Calculated properties

| formula | case | functional | remark | ¹⁷O NMR quadrupolar coupling parameter C_Q [MHz] |
|---|---|---|---|---|
| InGaZnO4 (amorphous) | O atom (bonded to 2 In and 1 Ga; 3.27 Å from the defect) at an O vacancy (charge 0; the missing O was bonded to 1 In, 1 Ga and 2 Zn; nearest metals Ga at 1.5 Å, Zn at 1.7 Å, In at 2.3 Å, Zn at 2.6 Å and Zn at 3.3 Å) | LAK on r2SCAN geometries | such values missed their lab check; a learned potential made the glass | 4.35 |